an adatom of Cu on free-standing monolayer 2H-MoTe2 / HSE06 hybrid DFT / most stable charge with Fermi level in mid gap 1 e / highest stable charge 1 e / lowest stable charge -1 e
W-substitutional Cu in freestanding ML 2H-WSe₂ / dielectric-dependent range-separated hybrid r²SCAN / most stable charge with Fermi level in mid gap 0.00 e / highest stable charge 1 e / lowest stable charge -2 e
Nb on Mo's site beside N on S's site in free-standing monolayer 2H-MoS2 / HSE06 hybrid DFT (remark: a charge is only barely stable) / most stable charge with Fermi level in mid gap -1 e / highest stable charge 0.00 e / lowest stable charge -2 e
Ta_W–H_ad complex in free-standing monolayer 2H-WS₂ / HSE06 hybrid DFT (remark: a charge is only barely stable) / most stable charge with Fermi level in mid gap 0.00 e / highest stable charge 0.00 e / lowest stable charge -1 e
free-standing monolayer h-BN hosting O at one B site beside one missing N atom / HSE06 hybrid DFT (remark: a charge is only barely stable) / most stable charge with Fermi level in mid gap 0.00 e / highest stable charge 1 e / lowest stable charge -1 e